First-principles data

Calculations on Ag₂ZnSiS₂Te₂ (Fmm2) with HSE yield a calculated E_gap of 0.67 eV.
Calculations on cesium peroxide (Cmce) with LDA yield a calculated E_gap of 1.93 eV.